First-principles data

single interstitial In atom in a-Ta4N5, largest interstitial voids as initial sites, relaxed, arithmetic mean over sites by r2SCAN meta-GGA (remark: this method missed its lab check; a learned potential made the glass; other atoms move most in some hops; the glass settled further at some sites; single hops understate the barrier to diffusion) => lowest single-hop migration barrier 1.71 eV, solution energy at the transition state of the lowest-barrier hop (bulk In reference) 3.48 eV
single interstitial Ge atom in a-TiN, largest interstitial voids as initial sites, relaxed, arithmetic mean over sites by RPBE on r²SCAN geometries (remark: the same calculation in r2SCAN missed its lab check; a learned potential made the glass; other atoms move most in some hops; the glass settled further at some sites; single hops understate the barrier to diffusion) => lowest single-hop migration barrier 1.03 eV, solution energy at the transition state of the lowest-barrier hop (bulk Ge reference) 2.30 eV
single interstitial Ir atom in a-Ta39Al14N47, largest interstitial voids as initial sites, relaxed, arithmetic mean over sites by RPBE on r²SCAN geometries (remark: the same calculation in r2SCAN missed its lab check; a learned potential made the glass; the glass settled further at some sites; single hops understate the barrier to diffusion) => lowest single-hop migration barrier 1.38 eV, solution energy at the transition state of the lowest-barrier hop (bulk Ir reference) 2.20 eV
single interstitial Si atom in a-W36Si14N50, largest interstitial voids as initial sites, relaxed, arithmetic mean over sites by r2SCAN meta-GGA (remark: this method missed its lab check; a learned potential made the glass; a lower path may be missing; other atoms move most in some hops; some hops don't start from their lowest state; single hops understate the barrier to diffusion) => lowest single-hop migration barrier 1.31 eV, solution energy at the transition state of the lowest-barrier hop (bulk Si reference) 1.34 eV
single interstitial Na atom in a-Cu50Ta50, largest interstitial voids as initial sites, relaxed, arithmetic mean over sites by RPBE on r²SCAN geometries (remark: the same calculation in r2SCAN missed its lab check; a learned potential made the glass; some hops end in hardly any well; single hops understate the barrier to diffusion) => lowest single-hop migration barrier 0.99 eV
single interstitial Na atom in a-W2C, largest interstitial voids as initial sites, relaxed, arithmetic mean over sites by PBEsol on r²SCAN geometries (remark: the same calculation in r2SCAN missed its lab check; a learned potential made the glass; the glass settled further at some sites; single hops understate the barrier to diffusion) => lowest single-hop migration barrier 2.28 eV, solution energy at the transition state of the lowest-barrier hop (bulk Na reference) 4.84 eV
single interstitial Ir atom in a-WN, largest interstitial voids as initial sites, relaxed, arithmetic mean over sites by PBEsol on r²SCAN geometries (remark: the same calculation in r2SCAN missed its lab check; a learned potential made the glass; the glass settled further at some sites; other atoms move most in some hops; single hops understate the barrier to diffusion) => lowest single-hop migration barrier 1.53 eV, solution energy at the transition state of the lowest-barrier hop (bulk Ir reference) 2.10 eV
single interstitial Si atom in a-Ti42Si8N50, largest interstitial voids as initial sites, relaxed, arithmetic mean over sites by PBEsol on r²SCAN geometries (remark: the same calculation in r2SCAN missed its lab check; a learned potential made the glass; other atoms move most in some hops; the glass settled further at some sites; single hops understate the barrier to diffusion) => lowest single-hop migration barrier 0.87 eV, solution energy at the transition state of the lowest-barrier hop (bulk Si reference) 1.03 eV
single interstitial Al atom in a-WN, largest interstitial voids as initial sites, relaxed, arithmetic mean over sites by PBEsol on r²SCAN geometries (remark: the same calculation in r2SCAN missed its lab check; a learned potential made the glass; other atoms move most in some hops; some hops don't start from their lowest state; single hops understate the barrier to diffusion) => lowest single-hop migration barrier 1.46 eV, solution energy at the transition state of the lowest-barrier hop (bulk Al reference) 0.52 eV
an extra Ni atom in amorphous Ni50Zr50, relaxed from the largest voids, mean over sites by PBEsol on r²SCAN geometries (remark: the same calculation in r2SCAN missed its lab check; a learned potential made the glass; some hops end in hardly any well; single hops understate the barrier to diffusion) => lowest single-hop migration barrier 0.72 eV
single interstitial Ru atom in a-W2C, largest interstitial voids as initial sites, relaxed, arithmetic mean over sites by RPBE on r²SCAN geometries (remark: the same calculation in r2SCAN missed its lab check; a learned potential made the glass; the glass settled further at some sites; single hops understate the barrier to diffusion) => lowest single-hop migration barrier 1.86 eV, solution energy at the transition state of the lowest-barrier hop (bulk Ru reference) 2.43 eV
single interstitial Au atom in a-Ti42Si8N50, largest interstitial voids as initial sites, relaxed, arithmetic mean over sites by r2SCAN meta-GGA (remark: this method missed its lab check; a learned potential made the glass; the glass settled further at some sites; single hops understate the barrier to diffusion) => lowest single-hop migration barrier 2.07 eV, solution energy at the transition state of the lowest-barrier hop (bulk Au reference) 2.55 eV
an extra Sb atom in amorphous Ti42C17N41, relaxed from the largest voids, mean over sites by r2SCAN meta-GGA (remark: this method missed its lab check; a learned potential made the glass; some hops end in hardly any well; single hops understate the barrier to diffusion) => lowest single-hop migration barrier 1.85 eV, solution energy at the transition state of the lowest-barrier hop (bulk Sb reference) 3.49 eV
an extra Li atom in amorphous TiN, relaxed from the largest voids, mean over sites by RPBE on r²SCAN geometries (remark: the same calculation in r2SCAN missed its lab check; a learned potential made the glass; other atoms move most in some hops; the glass settled further at some sites; some hops end in hardly any well; single hops understate the barrier to diffusion) => lowest single-hop migration barrier 0.99 eV, solution energy at the transition state of the lowest-barrier hop (bulk Li reference) 0.56 eV
single interstitial Si atom in a-Ta2N, largest interstitial voids as initial sites, relaxed, arithmetic mean over sites by PBEsol on r²SCAN geometries (remark: the same calculation in r2SCAN missed its lab check; a learned potential made the glass; the glass settled further at some sites; single hops understate the barrier to diffusion) => lowest single-hop migration barrier 2.18 eV, solution energy at the transition state of the lowest-barrier hop (bulk Si reference) 1.46 eV
single interstitial Na atom in a-Ta36Si14N50, largest interstitial voids as initial sites, relaxed, arithmetic mean over sites by RPBE on r²SCAN geometries (remark: the same calculation in r2SCAN missed its lab check; a learned potential made the glass; the glass settled further at some sites; other atoms move most in some hops; single hops understate the barrier to diffusion) => lowest single-hop migration barrier 2.22 eV, solution energy at the transition state of the lowest-barrier hop (bulk Na reference) 2.37 eV
single interstitial Ag atom in a-TaN, largest interstitial voids as initial sites, relaxed, arithmetic mean over sites by RPBE on r²SCAN geometries (remark: the same calculation in r2SCAN missed its lab check; a learned potential made the glass; the glass settled further at some sites; single hops understate the barrier to diffusion) => lowest single-hop migration barrier 2.62 eV, solution energy at the transition state of the lowest-barrier hop (bulk Ag reference) 4.36 eV
single interstitial Mo atom in a-W36Si14N50, largest interstitial voids as initial sites, relaxed, arithmetic mean over sites by PBEsol on r²SCAN geometries (remark: the same calculation in r2SCAN missed its lab check; a learned potential made the glass; the electronic state varies in some hops; the glass settled further at some sites; single hops understate the barrier to diffusion) => lowest single-hop migration barrier 1.35 eV, solution energy at the transition state of the lowest-barrier hop (bulk Mo reference) 1.49 eV
an extra Au atom in amorphous Cu50Ta50, relaxed from the largest voids, mean over sites by r2SCAN meta-GGA (remark: this method missed its lab check; a learned potential made the glass; single hops understate the barrier to diffusion) => lowest single-hop migration barrier 1.38 eV
single interstitial Re atom in a-W2N, largest interstitial voids as initial sites, relaxed, arithmetic mean over sites by PBEsol on r²SCAN geometries (remark: the same calculation in r2SCAN missed its lab check; a learned potential made the glass; the glass settled further at some sites; single hops understate the barrier to diffusion) => lowest single-hop migration barrier 1.82 eV, solution energy at the transition state of the lowest-barrier hop (bulk Re reference) 2.56 eV
single interstitial Si atom in a-Ti35Al15N50, largest interstitial voids as initial sites, relaxed, arithmetic mean over sites by RPBE on r²SCAN geometries (remark: the same calculation in r2SCAN missed its lab check; a learned potential made the glass; single hops understate the barrier to diffusion) => lowest single-hop migration barrier 1.44 eV, solution energy at the transition state of the lowest-barrier hop (bulk Si reference) 2.23 eV
single interstitial Pd atom in a-TaN, largest interstitial voids as initial sites, relaxed, arithmetic mean over sites by RPBE on r²SCAN geometries (remark: the same calculation in r2SCAN missed its lab check; a learned potential made the glass; the glass settled further at some sites; single hops understate the barrier to diffusion) => lowest single-hop migration barrier 1.83 eV, solution energy at the transition state of the lowest-barrier hop (bulk Pd reference) 2.42 eV
single interstitial Re atom in a-WN, largest interstitial voids as initial sites, relaxed, arithmetic mean over sites by RPBE on r²SCAN geometries (remark: the same calculation in r2SCAN missed its lab check; a learned potential made the glass; the glass settled further at some sites; some hops don't start from their lowest state; single hops understate the barrier to diffusion) => lowest single-hop migration barrier 1.71 eV, solution energy at the transition state of the lowest-barrier hop (bulk Re reference) 2.80 eV
single interstitial Cu atom in a-TiB2, largest interstitial voids as initial sites, relaxed, arithmetic mean over sites by RPBE on r²SCAN geometries (remark: the same calculation in r2SCAN missed its lab check; a learned potential made the glass; the glass settled further at some sites; other atoms move most in some hops; single hops understate the barrier to diffusion) => lowest single-hop migration barrier 1.69 eV, solution energy at the transition state of the lowest-barrier hop (bulk Cu reference) 1.74 eV
single interstitial P atom in a-TiN, largest interstitial voids as initial sites, relaxed, arithmetic mean over sites by PBEsol on r²SCAN geometries (remark: the same calculation in r2SCAN missed its lab check; a learned potential made the glass; some hops don't start from their lowest state; single hops understate the barrier to diffusion) => lowest single-hop migration barrier 1.72 eV, solution energy at the transition state of the lowest-barrier hop (bulk P reference) 1.31 eV
single interstitial Ag atom in a-Ta50C25N25, largest interstitial voids as initial sites, relaxed, arithmetic mean over sites by PBEsol on r²SCAN geometries (remark: the same calculation in r2SCAN missed its lab check; a learned potential made the glass; the glass settled further at some sites; single hops understate the barrier to diffusion) => lowest single-hop migration barrier 1.85 eV, solution energy at the transition state of the lowest-barrier hop (bulk Ag reference) 3.49 eV
an extra Mo atom in amorphous Cu50Zr50, relaxed from the largest voids, mean over sites by RPBE on r²SCAN geometries (remark: the same calculation in r2SCAN missed its lab check; a learned potential made the glass; single hops understate the barrier to diffusion) => lowest single-hop migration barrier 0.92 eV
an extra Zn atom in amorphous TaN, relaxed from the largest voids, mean over sites by RPBE on r²SCAN geometries (remark: the same calculation in r2SCAN missed its lab check; a learned potential made the glass; the glass settled further at some sites; single hops understate the barrier to diffusion) => lowest single-hop migration barrier 1.26 eV, solution energy at the transition state of the lowest-barrier hop (bulk Zn reference) 2.71 eV
an extra Ag atom in amorphous Hf41Si11N48, relaxed from the largest voids, mean over sites by r2SCAN meta-GGA (remark: this method missed its lab check; a learned potential made the glass; single hops understate the barrier to diffusion) => lowest single-hop migration barrier 1.26 eV, solution energy at the transition state of the lowest-barrier hop (bulk Ag reference) 2.34 eV
single interstitial Ru atom in a-Ru46W28N26, largest interstitial voids as initial sites, relaxed, arithmetic mean over sites by PBEsol on r²SCAN geometries (remark: the same calculation in r2SCAN missed its lab check; a learned potential made the glass; some hops end in hardly any well; the glass settled further at some sites; single hops understate the barrier to diffusion) => lowest single-hop migration barrier 1.18 eV, solution energy at the transition state of the lowest-barrier hop (bulk Ru reference) 1.85 eV
single interstitial Si atom in a-Cu50Ta50, largest interstitial voids as initial sites, relaxed, arithmetic mean over sites by RPBE on r²SCAN geometries (remark: the same calculation in r2SCAN missed its lab check; a learned potential made the glass; other atoms move most in some hops; single hops understate the barrier to diffusion) => lowest single-hop migration barrier 0.77 eV
an extra Na atom in amorphous W4N, relaxed from the largest voids, mean over sites by RPBE on r²SCAN geometries (remark: the same calculation in r2SCAN missed its lab check; a learned potential made the glass; the glass settled further at some sites; single hops understate the barrier to diffusion) => lowest single-hop migration barrier 2.21 eV, solution energy at the transition state of the lowest-barrier hop (bulk Na reference) 5.05 eV